Calculated properties

formula	symmetry	system	method	remark	result
orthorhombic FeMnP2	Pmn2_1, No. 31	-	GGA-PBE	-	D(E) averaged from about 0.4 eV below to about 0.4 eV above EF 0.669 states/eV per atom; spin polarization P close to the Fermi level -33.59 %; maximum site-projected spin moment 0.758 μ_B
trigonal Al2C4Ta5Ti	P3m1, No. 156	-0.8% uniaxial strain along [11-20]	GGA-PBEsol	-	D(E) averaged from about 0.4 eV below to about 0.4 eV above EF 0.273 states/eV per atom
hexagonal AsNi6P3Sc	P-6m2, No. 187	+2.4% uniaxial strain along [0001]	GGA-PBEsol	-	D(E) averaged from about 0.4 eV below to about 0.4 eV above EF 0.564 states/eV per atom
monoclinic CoNi4Si10	C2/m, No. 12	+3% uniaxial strain along [010]	DFT-LDA	-	D(E) averaged from about 0.4 eV below to about 0.4 eV above EF 0.243 states/eV per atom
Ta3Nb5C8	P3m1	-	GGA-PBEsol	-	D(E) averaged from about 0.4 eV below to about 0.4 eV above EF 0.738 states/eV per atom
tetragonal Al2FeLa3O9	P4/mmm, No. 123	-	DFT-LDA	-	D(E) averaged from about 0.4 eV below to about 0.4 eV above EF 0.190 states/eV per atom; spin polarization P close to the Fermi level -59.93 %; maximum site-projected spin moment 2.143 μ_B
orthorhombic O8Ti3V	Cmmm, No. 65	+2.4% biaxial strain in the (001) plane, other dimensions held	GGA-PBEsol	doubtful	D(E) averaged from about 0.4 eV below to about 0.4 eV above EF 0.293 states/eV per atom; spin polarization P close to the Fermi level 84.76 %; strain energy 15.42 meV/atom
Ti2SiGe3	C222	-1% biaxial strain in the (001) plane	GGA-PBEsol	doubtful: the average over energy may be far from the value at the Fermi level itself, and can even change the other way	D(E) averaged from about 0.4 eV below to about 0.4 eV above EF 0.358 states/eV per atom
TaRuS4	P21/c	at 10 GPa	GGA-PBE	-	D(E) averaged from about 0.4 eV below to about 0.4 eV above EF 0.455 states/eV per atom
trigonal As4Cl4P2Sr3	P3m1, No. 156	-	r2SCAN+rVV10	doubtful	D(E) averaged from about 0.4 eV below to about 0.4 eV above EF 0.416 states/eV per atom
orthorhombic C7NbTa6	Immm, No. 71	+1% biaxial strain in the (001) plane, other dimensions held	GGA-PBEsol	-	D(E) averaged from about 0.4 eV below to about 0.4 eV above EF 0.325 states/eV per atom; strain energy 5.540 meV/atom; average in-plane stress (tensile positive) 7.915 GPa
MoGa2	P63/mmc	-	r2SCAN meta-GGA	-	D(E) averaged from about 0.4 eV below to about 0.4 eV above EF 0.559 states/eV per atom
trigonal Co6Ga2Mn3Sn	P-3m1, No. 164	-3.6% uniaxial strain along [0001], other dimensions held	GGA-PBEsol	-	D(E) averaged from about 0.4 eV below to about 0.4 eV above EF 0.521 states/eV per atom; maximum site-projected spin moment 2.801 μ_B; uniaxial stress σ (positive in tension) -16.86 GPa
HfVTiN3	P3m1	-	r2SCAN meta-GGA	-	D(E) averaged from about 0.4 eV below to about 0.4 eV above EF 0.490 states/eV per atom
C1b MnPtSb	-	-	SCAN	doubtful	D(E) averaged from about 0.4 eV below to about 0.4 eV above EF 0.313 states/eV per atom
Ruddlesden–Popper SRO327	I4/mmm, No. 139	-1.2% uniaxial strain along [001]	GGA-PBEsol	-	D(E) averaged from about 0.4 eV below to about 0.4 eV above EF 0.440 states/eV per atom; spin polarization P close to the Fermi level -17.69 %; maximum site-projected spin moment 1.256 μ_B; strain energy 0.599 meV/atom; uniaxial stress σ (positive in tension) -2.218 GPa
trigonal C4Ge2HfSi5	P3m1, No. 156	-	GGA-PBEsol	-	D(E) averaged from about 0.4 eV below to about 0.4 eV above EF 0.248 states/eV per atom
monoclinic NbSe6Te2W3	Pm, No. 6	-	PBE+D3(BJ)	doubtful	D(E) averaged from about 0.4 eV below to about 0.4 eV above EF 0.281 states/eV per atom
trigonal N2TiW	P3m1, No. 156	-	GGA-PBEsol	-	D(E) averaged from about 0.4 eV below to about 0.4 eV above EF 0.363 states/eV per atom; energy per atom referenced to the P-6m2-ordered phase with 8% unlike pairs -96.68 meV/atom
tetragonal In8IrLa2	P4/mmm, No. 123	+1.2% biaxial strain in the (001) plane	r2SCAN meta-GGA	-	D(E) averaged from about 0.4 eV below to about 0.4 eV above EF 0.392 states/eV per atom; strain energy 3.063 meV/atom; average in-plane stress (tensile positive) 1.529 GPa
trigonal CPbSnTi	P3m1, No. 156	-	vdW-DF-cx	-	D(E) averaged from about 0.4 eV below to about 0.4 eV above EF 0.598 states/eV per atom
orthorhombic SeTe5Zn6	Cmmm, No. 65	-	DFT-LDA	-	D(E) averaged from about 0.4 eV below to about 0.4 eV above EF 0.453 states/eV per atom
trigonal NbS4Se4W3	P3m1, No. 156	-	SCAN	-	D(E) averaged from about 0.4 eV below to about 0.4 eV above EF 0.190 states/eV per atom
ZrTaTi6Si8	Pmm2	at 12 GPa	GGA-PBE	-	D(E) averaged from about 0.4 eV below to about 0.4 eV above EF 0.544 states/eV per atom